Simulation summary

Au3AgSc4 [R-3m]; r2SCAN; average QTAIM charge of Sc: 1.63 e; average QTAIM charge of Ag: -1.10 e; average QTAIM charge of Au: -1.81 e
PbLaCoSbO6 [Pc]; r2SCAN+U; average QTAIM charge of Pb: 1.41 e; average QTAIM charge of La: 2.19 e; average QTAIM charge of Co: 1.44 e; average QTAIM charge of Sb: 3.02 e; average QTAIM charge of O: -1.34 e
InRb2P2S7 [C2/m]; r2SCAN+rVV10; average QTAIM charge of Rb: 0.85 e; average QTAIM charge of In: 1.45 e; average QTAIM charge of P: 1.50 e; average QTAIM charge of S: -0.88 e
ZnAgCuZr [F-43m]; r2SCAN; average QTAIM charge of Zr: 1.47 e; average QTAIM charge of Cu: -0.55 e; average QTAIM charge of Ag: -0.60 e; average QTAIM charge of Zn: -0.33 e
KAs4O6I [P6/mmm]; r2SCAN+rVV10; average QTAIM charge of K: 0.91 e; average QTAIM charge of As: 1.73 e; average QTAIM charge of O: -1.20 e; average QTAIM charge of I: -0.60 e
ordered Ba0.25Ca0.75Mg2 [R3m]; r2SCAN; average QTAIM charge of Ba: 0.87 e; average QTAIM charge of Ca: 1.25 e; average QTAIM charge of Mg: -0.58 e
In2Rh3La [P6/mmm]; r2SCAN; average QTAIM charge of La: 1.44 e; average QTAIM charge of Rh: -0.77 e; average QTAIM charge of In: 0.44 e
In2TlNaI4 [P2/m]; r2SCAN+rVV10; average QTAIM charge of Na: 0.87 e; average QTAIM charge of Tl: 0.56 e; average QTAIM charge of In: 0.64 e; average QTAIM charge of I: -0.68 e
Cs3Ag2CdCl9 [P-3m1]; r2SCAN+rVV10; average QTAIM charge of Cs: 0.87 e; average QTAIM charge of Ag: 0.84 e; average QTAIM charge of Cd: 1.21 e; average QTAIM charge of Cl: -0.61 e
MnZn5 [Cmmm]; r2SCAN; average QTAIM charge of Mn: 0.44 e; average QTAIM charge of Zn: -0.09 e
Ag4Au3Zn [C2/m]; r2SCAN; average QTAIM charge of Ag: 0.08 e; average QTAIM charge of Au: -0.26 e; average QTAIM charge of Zn: 0.44 e
Ba2In2Sn3 [C2/m]; r2SCAN; average QTAIM charge of Ba: 1.19 e; average QTAIM charge of In: -0.28 e; average QTAIM charge of Sn: -0.61 e
Bi3AsS6 [Cmc21]; r2SCAN+rVV10; average QTAIM charge of Bi: 1.41 e; average QTAIM charge of As: 0.90 e; average QTAIM charge of S: -0.86 e
PdYLaSe3 [P2_1/m]; r2SCAN; average QTAIM charge of La: 1.80 e; average QTAIM charge of Y: 1.91 e; average QTAIM charge of Pd: -0.28 e; average QTAIM charge of Se: -1.14 e
SnTiHf [P-62m]; r2SCAN; average QTAIM charge of Hf: 1.04 e; average QTAIM charge of Ti: 0.95 e; average QTAIM charge of Sn: -1.99 e
YIr2Ge2 [P4/nmm]; r2SCAN; average QTAIM charge of Y: 1.83 e; average QTAIM charge of Ir: -1.22 e; average QTAIM charge of Ge: 0.31 e
SrNiIrP2 [I-4m2]; r2SCAN; average QTAIM charge of Sr: 1.43 e; average QTAIM charge of Ni: 0.18 e; average QTAIM charge of Ir: -0.55 e; average QTAIM charge of P: -0.53 e
Ba4AsI2Cl [P2/m]; r2SCAN+rVV10; average QTAIM charge of Ba: 1.22 e; average QTAIM charge of As: -1.99 e; average QTAIM charge of I: -0.95 e; average QTAIM charge of Cl: -0.99 e
C12H12CoN10O2 [Aea2]; r2SCAN+rVV10; average QTAIM charge of Co: 1.41 e; average QTAIM charge of C: 0.34 e; average QTAIM charge of O: -1.26 e; average QTAIM charge of N: -0.63 e; average QTAIM charge of H: 0.27 e
SnNbTa [I4mm]; r2SCAN; average QTAIM charge of Ta: 0.22 e; average QTAIM charge of Nb: 0.32 e; average QTAIM charge of Sn: -0.54 e
Ni4TiZr2As4 [Pm]; r2SCAN; average QTAIM charge of Zr: 1.60 e; average QTAIM charge of Ti: 1.42 e; average QTAIM charge of Ni: -0.20 e; average QTAIM charge of As: -0.95 e
Hf3PaNa4S8 [R-3m]; r2SCAN; average QTAIM charge of Na: 0.86 e; average QTAIM charge of Pa: 2.01 e; average QTAIM charge of Hf: 1.95 e; average QTAIM charge of S: -1.41 e
Ga2In8Ag [Immm]; r2SCAN; average QTAIM charge of Ag: -0.29 e; average QTAIM charge of In: 0.09 e; average QTAIM charge of Ga: -0.20 e
InSr2LiB4O10 [P2_1/c]; r2SCAN; average QTAIM charge of Li: 0.91 e; average QTAIM charge of Sr: 1.67 e; average QTAIM charge of In: 2.06 e; average QTAIM charge of B: 2.41 e; average QTAIM charge of O: -1.60 e
Bi2Ni3S2 [C2/m]; r2SCAN; average QTAIM charge of Ni: 0.14 e; average QTAIM charge of Bi: 0.50 e; average QTAIM charge of S: -0.71 e
C6H10N6O4 [P-1]; r2SCAN+rVV10; average QTAIM charge of C: 1.44 e; average QTAIM charge of H: 0.44 e; average QTAIM charge of O: -1.26 e; average QTAIM charge of N: -1.33 e
BaAg12 [I4/mmm]; r2SCAN; average QTAIM charge of Ba: 1.31 e; average QTAIM charge of Ag: -0.11 e
Al3Co4Ta [I4/mmm]; r2SCAN; average QTAIM charge of Ta: 1.09 e; average QTAIM charge of Co: -1.68 e; average QTAIM charge of Al: 1.88 e
Zn4Cu2Sr3 [C2/m]; r2SCAN; average QTAIM charge of Sr: 1.31 e; average QTAIM charge of Cu: -0.75 e; average QTAIM charge of Zn: -0.61 e
YAuGa4 [Cmcm]; r2SCAN; average QTAIM charge of Y: 1.64 e; average QTAIM charge of Au: -1.30 e; average QTAIM charge of Ga: -0.08 e
PtK2RbO4 [I-4m2]; r2SCAN; average QTAIM charge of Rb: 0.85 e; average QTAIM charge of K: 0.85 e; average QTAIM charge of Pt: 1.39 e; average QTAIM charge of O: -0.99 e
Pd4TiHf2Sb4 [Pm]; r2SCAN; average QTAIM charge of Hf: 1.65 e; average QTAIM charge of Ti: 1.31 e; average QTAIM charge of Pd: -0.69 e; average QTAIM charge of Sb: -0.46 e